Calculated properties

Compound & Symmetry & Case & Functional & Remark & Formation energy [eV per atom] & observed \\
\hline
PbCd3S4 & Pm & - & PET-OMat-S+D3(BJ) (machine-learned potential) & - & -0.59 & - \\
HfSn3S6Te2 & P3m1 & - & r²SCAN+D3(BJ) & - & -0.70 & - \\
ScTiCu2 & P4/mmm & - & r2SCAN & - & -0.16 & - \\
AlSe$_{2}$ (aluminum selenide) & #164 & - & PBEsol+D3(BJ) & doubtful: it includes the strain energy of another functional's geometry & -0.54 & - \\
Y$_{3}$PS$_{2}$ & #12 & C2/m-type ordering & LDA & doubtful: it includes the strain energy of another functional's geometry & -2.13 & - \\
C$_{4}$H$_{4}$TlI$_{3}$N$_{2}$ & #2 & - & r²SCAN+rVV10 & - & -0.17 & - \\
Ca$_{2}$AlTaO$_{6}$ (calcium aluminum tantalum oxide) & #225 & - & r2SCAN & - & -3.36 & - \\
La$_{2}$S$_{2}$Te & #164 & - & PET-OMat-S (machine-learned potential) & - & -2.05 & - \\
HfSe2 & Pnma & - & HSE06+D3(BJ) & - & -1.39 & - \\
HfZr$_{2}$S$_{3}$Se$_{3}$ & #146 & - & r²SCAN+D3(BJ) & - & -1.72 & - \\
Pb$_{2}$NiF$_{6}$ (lead nickel fluoride) & #164 & - & r2SCAN & - & -2.42 & - \\
BeSiN$_{2}$ & #29 & - & PBEsol+D3(BJ) & doubtful: it includes the strain energy of another functional's geometry & -1.26 & - \\
RuP$_{4}$ (ruthenium phosphide) & #20 & - & PBEsol & - & -0.50 & - \\
WMo$_{3}$S$_{4}$Se$_{2}$Te$_{2}$ & #156 & - & r²SCAN+D3(BJ) & - & -0.72 & - \\
Sr-Cu-Sn compound SrCuSn & #194 & - & LDA & doubtful: it includes the strain energy of another functional's geometry & -0.40 & - \\
Pt-Cu-In compound PtCu$_{4}$In & #187 & - & PBEsol & - & 0.02 & - \\
CSi7 & R-3m & - & PBEsol & - & 0.44 & - \\
K2AcBiTe4 & P2/m & - & LAK & doubtful: it includes the strain energy of another functional's geometry & -1.15 & - \\
HfSn$_{2}$S$_{4}$Se$_{2}$ & #164 & - & r²SCAN+D3(BJ) & - & -0.96 & - \\
InAlS$_{3}$ (indium aluminum sulfide) & #221 & - & SevenNet-0 (machine-learned potential) & - & -0.27 & - \\
InAl$_{4}$Sb$_{2}$As$_{3}$ & #119 & - & HSE06 & - & -0.41 & - \\
SnPtTe$_{4}$ (tin platinum telluride) & #12 & - & vdW-DF2 & - & -0.16 & - \\
IrSF & #156 & - & PET-MAD-S 1.6+D3(BJ) (machine-learned potential) & - & -0.95 & - \\
chalcopyrite CdSnAs$_{2}$ & - & - & MACE-MPA-0 (machine-learned potential) & - & -0.13 & formation enthalpy -60.7 kJ/mol, or -0.157 eV/atom \\